Formula & Theory & γ$_{int}$ [J m⁻²] \\
\hline
RhSi/Si(111) interface, with Er segregation & r2SCAN meta-GGA & 0.49 \\
PdSn/3C-SiC(100) interface & r2SCAN meta-GGA & 1.61 \\
TiSi/Si(110) interface, with Be segregation & r2SCAN meta-GGA & 1.34 \\
TaRh$_{3}$/diamond(100) interface & r2SCAN meta-GGA & 4.35 \\
VCoSi/O-terminated diamond(100) interface & r2SCAN meta-GGA & -2.73 \\
VPt/3C-SiC(110) interface & r2SCAN meta-GGA & 2.18 \\
MgY/3C-SiC(100) interface & r2SCAN meta-GGA & 1.11 \\
ZrSi on GaAs(001) & r2SCAN meta-GGA & 0.61 \\
LaCu$_{2}$/Ga$_{2}$AsP(001) interface & r2SCAN meta-GGA & -1.15 \\
Ca$_{2}$N/c-BN(001) interface & r2SCAN meta-GGA & 2.96 \\
PtSi on N-terminated diamond(001) & r2SCAN meta-GGA & 3.07 \\
IrSi/6H-SiC(0001) interface & r2SCAN meta-GGA & 1.55 \\